Computed values

At the DFT-r2SCAN level, BaAlGe (space group P-6m2) shows a net magnetic moment μ of 0.00 μB/atom.

At the DFT-r2SCAN level, zircon-type ScAsO4 shows a net magnetic moment μ of 0.00 μB/atom.